We ran r²SCAN+rVV10, against HSE06's band edges on interstitial H in MgBe2Te2Se in P3m1 and found that its defect's donor level, below the conduction-band bottom is 2.06 eV, its defect's acceptor level, above the valence-band top is 0.86 eV, its defect's deepest level, from the nearer band edge is 0.86 eV and its formation energy of interstitial H⁺ at the valence-band top is 1.11 eV.